Simulation summary

formula & space group & system & method & remark & result \\
\hline
SiCl$_4$ adsorbate on a clean NiO(100) substrate & - & molecular adsorbate, areal density 0.73 nm⁻² & HSE06-D3//r2SCAN+rVV10 & not checked against measurements; no Hubbard U & ΔE$_{ads}$ (negative means binding) -1.96 eV \\
a-Al$_2$O$_3$ on a-InGa$_3$Zn$_2$O$_8$ & - & Al atom (bonded to 5 O at 1.82 to 1.97 Å; 4.7 Å into the amorphous Al2O3 from the interface) in a stack & r2SCAN ΔSCF on HSE06 geometries & atoms' shifts narrowly missed their lab check; one small model of the interface; the frozen core made Al's shifts 12% off in test molecules & Al 2p core-level shift with respect to the mean binding energy in the a-Al$_2$O$_3$ interior -0.23 eV \\
gaseous WO2(NMe2)2⁻ & - & doublet, anion of: bis(dimethylamido)dioxotungsten & ωB97X-D3(BJ) & - & E$_{ZPE}$ 4.591 eV \\
amorphous Si$_3$N$_4$ (NH$_2$: 4.3 nm⁻², NH: 4.3 nm⁻²) & - & Cl atom (bonded to B; one of 3 alike) of intact adsorbed BCl3, at a coverage of 0.86/nm² & r2SCAN on r2SCAN+rVV10 geometries & one small patch, and a learned potential made the glass; the surface is metastable, as it has a lower form & ground-state Bader charge of Cl -0.73 e; Bader charge of Cl with the core hole (hole charge included) 0.03 e; Bader electron gain ΔN of the adsorbate in response to core ionization (overestimates the transferred charge) 0.13; spread of the Cl 2p3/2 initial-state shifts across like atoms (highest minus lowest) 0.36 eV \\
clean (110) surface of tungsten & - & (cyclopentadienyl)tris(dimethylamido)hafnium adsorbed on a full inhibitor layer of hexanethiol (bound by HexSH → C6H13S* + ½ H2; 6.1 per nm²), less one molecule per cell,, 1.48 nm² surface unit cell, gas-phase pressure of 10 Pa & transition-state theory on rev-vdW-DF2//r2SCAN+rVV10 & not checked against measurements; the reference layer relaxed to a lower form; with estimated vibrations & log10 θ$_{eq}$ of the intact molecule at 250 °C, neglecting reactions -9.5 \\
C11b-phase MoSi$_2$ bicrystal boundary of symmetric tilt type, with grain boundary plane (113) and rotation axis [1$\bar{1}$0] & - & - & DFT (PBEsol) & not checked against measurements & interfacial work of separation 3.60 J/m2 \\
Mg at the Σ11 (113)[1-10] symmetric tilt grain boundary in fcc Ir & - & substituting for Ir, 1.17 solute atoms per nm² & LAK + Landauer transport & the same calculation in r2SCAN missed its lab check on pure metals' clean boundaries; may not be converged & change in specific resistance relative to the clean grain boundary 0.097 fΩ m²; area-normalized resistance 0.396 fΩ m²; mean electron reflection probability 44.2 %; Landauer G/A 1.117 ×10¹⁵ S/m² \\
amorphous SiO$_2$ after drying, with 1.4 free OH/nm² and exposed, strained Si centers & - & surface Si atom (bonded to 3 O, and to F of the adsorbate; 1.5 Å below the adsorbate-free surface's top heavy atom) beside reacted BF3 (split into BF2 (on O) and F (on Si)), at a coverage of 0.69/nm² & r2SCAN ΔSCF on r2SCAN+rVV10 geometries & its lab check passed, but had no case like this; one small patch, and a learned potential made the glass; the surface is metastable, as it has a lower form; other products may be lower & BE(Si 2p3/2) relative to E$_{vac}$ of the surface prior to adsorption (single-line experimental calibration) 109.31 eV; Si 2p3/2 core-level shift with respect to the substrate line 0.50 eV; initial-state component of the Si 2p3/2 binding energy shift with respect to the substrate line 0.17 eV; final-state (screening) contribution to the Si 2p3/2 binding energy shift from the substrate line 0.33 eV \\
Ga dangling bond with two As and one O back-bond near the Al$_2$O$_3$/cation-terminated In$_{0.5}$Ga$_{0.5}$As(001) interface & - & 0.5 Å into the In0.5Ga0.5As from interface 1, the upper cation-terminated (001) face of In0.5Ga0.5As against Al2O3, total charge 0, reaction: Ga• + H2O → Ga-OH + H & HISS & one path at one site in one model; the dangling bond's spin starts on another atom; the released atom ends up bonded, not free; the reactants have a lower arrangement; not checked against measurements & forward barrier height 1.10 eV \\
gas-phase ion-pair formation e⁻ + GeH2(NHMe2) → GeH2⁻ + HNMe2⁺ + e⁻ & - & - & B2GP-PLYP-D3(BJ)//ωB97X-D3(BJ) & not checked against measurements & E$_{th}$ (thermochemical, 0 K) 8.39 eV \\
α-Al2O3 & R-3c & interstitial Ar & r2SCAN meta-GGA & the guest may have taken a host atom's site; this charge state isn't settled & d$_{NN}$(Ar–Al) at q = +4 2.19 Å \\
polar orthorhombic (Pca21) ZrO2 with Ga on 6.25% of the cation sites and compensating vacancies on 1.56% of the O sites & - & (111) film at -1% biaxial strain, one quasi-random Zr30Ga2O63 cell, single domain, axis 1 the long one and 3 along the polarization as counted from fluorite & DFT (PBEsol) & not checked against measurements; the polar phase is strongly distorted; functionals disagree widely & piezoelectric constant e$_{33}$ -1.48 C m⁻² \\
wurtzite AlN with 8.33% Ca and 8.33% Hf on the cation sublattice & - & (0001) film, in-plane biaxial strain +3%, a single quasi-random Al$_{40}$Ca$_4$Hf$_4$N$_{48}$ configuration & r2SCAN+rVV10 & not checked against measurements & lattice parameter a 3.299 Å; lattice constant c 4.911 Å \\
a-InGaZnO (In:Ga:Zn = 2:1:1) & - & O atom (bonded to 2 Ga and 2 Zn; 2.71 Å from the defect) at an O vacancy holding one H (charge -1; as H on metal; the missing O was bonded to 1 In and 2 Ga; nearest metals Ga at 1.9 Å, In at 2.0 Å, Ga at 2.7 Å, Zn at 3.1 Å and Zn at 3.3 Å) & HSE06 on r2SCAN geometries & such values missed their lab check; a learned potential made the glass; it may ionize in a larger cell; metals trap two of the electrons, and in HSE06 such forms are almost never as stable as charge +1 & ¹⁷O quadrupolar coupling constant C_Q -3.67 MHz \\
RhH(PF3)2 adsorbed on Rh(111) & - & - & rev-vdW-DF2 & a bond is so stretched that an adsorbate may be little more than its pieces; a ligand is bound by another atom than usual & net charge of the adsorbed species by Bader analysis 0.07 e; Δφ on adsorption at 1.01 nm² per adsorbate 0.00 eV; highest adsorbate normal-mode frequency (harmonic approximation) 1472 cm-1 \\
hexagonal cobalt & No. 194 & stretched along [2$\bar{1}$$\bar{1}$0] with all other stress components relaxed to a constant 2 GPa hydrostatic tension, stress and strain in excess of their hydrostatic values & r2SCAN meta-GGA & - & true tensile stress at 1% strain 1.48 GPa; true tensile stress at 1.75% strain 2.31 GPa; true tensile stress at 2.1% strain 2.67 GPa; true tensile stress at 2.5% strain 2.85 GPa; true tensile stress at 2.8% strain 2.93 GPa; true tensile stress at 3.1% strain 2.82 GPa \\
gaseous Pt(CO) & - & name: carbonylplatinum & ωB97X-D3(BJ) & - & E$_{ZPE}$ 0.219 eV \\
silyl-transfer reaction TiCl$_4$ + Si$_2$Cl$_6$ → Ti(SiCl$_3$)Cl$_3$ + SiCl$_4$ in the gas phase & - & - & ωB97X-D3(BJ) & - & entropy change of the reaction at 298 K and 1 bar 5.1 J/(mol K); ΣZPE(products) − ΣZPE(reactants) -0.6 kJ/mol \\
Si(100)-(2×1), with one H on each dimer atom & - & band of the rock of CH3 bonded to N (the highest in wavenumber of 3 such; 2 modes per cell) at the reacting site after the step Si-H* + HfCp(NMe2)3 → Si-Hf(C5H5)(NMe2)2* + HNMe2, 1.2 nm² cell & DFT (PBEsol) & the product may have lower forms & intensity-weighted harmonic frequency ΣI_iω_i/ΣI_i 1238 cm-1 \\
cubic cadmium telluride & No. 216 & S_Te at the (111) intrinsic stacking fault, net charge 0 e & r2SCAN meta-GGA & - & sulfur Bader net charge at the nearest site to the fault plane -0.94 e; distance between sulfur and its closest atom, for S on the site nearest the fault plane 2.605 Å; Bader charge on S in the bulk-like region far from the fault -0.93 e; S nearest-neighbour distance far from the fault plane 2.603 Å; relaxation volume Ω$_{rel}$ in the bulk-like region distant from the fault -22.8 Å³ \\
bare monoclinic HfO2(-111) & - & ordered monolayer of the amine C10H6F17N (R-NH2 → RNH2*, R = 1H,1H,2H,2H-perfluorodecyl), 2.29 molecules per nm², 1 per cell & rev-vdW-DF2 & this kind of calculation missed its lab check & SAM thickness (uncoated surface's top atom to molecules' top atom, H atoms excluded) 9.1 Å \\
(La, Al) co-substituted perovskite SrTiO$_3$ (1 La on Sr sites and 1 Al on Ti sites per 4 formula units) & - & most stable ordering in the search, (110) layer under +2% equibiaxial strain, P1 phase, a ≤ b along the pseudocubic axes, evaluated for one domain at constant strain and 0 K & DFT (PBEsol) & the same calculation in r2SCAN+rVV10 missed its lab check; functionals disagree on how polar it is; for one orientation of the dopants; seems to include a switch that may be irreversible; the cell is polar, so this may be a frozen ferroelectric's response; r2SCAN+rVV10 missed a lab check of how strain shifts anatase's soft mode; omits the quantum motion that keeps real SrTiO3 non-polar & induced OOP polarization at 1 MV/cm (dielectrically softer sense) 17.44 μC cm⁻²; out-of-plane W$_{st}$ at 1 MV/cm (softer field polarity) 4.52 J/cm³ \\
TiN(111) ending in a complete oxygen layer at the would-be nitrogen sites, with every third O atom bonded to H & - & bis(cyclopentadienyl)dihydridomolybdenum adsorbed, lateral cell area: 0.93 nm² & RPBE//r2SCAN+rVV10 & not checked against measurements & adsorption energy for molecular (undissociated) adsorption, negative if favorable 0.06 eV \\
amorphous ternary oxide containing gallium and zinc in a mole ratio of 1 to 2 & - & O atom (bonded to 1 Ga and 3 Zn at 1.93 to 2.02 Å), defect-free, melt-quenched sample 1 & r2SCAN with semicore states & such values missed their lab check; a learned potential made the glass & ¹⁷O quadrupolar coupling constant C_Q 1.45 MHz \\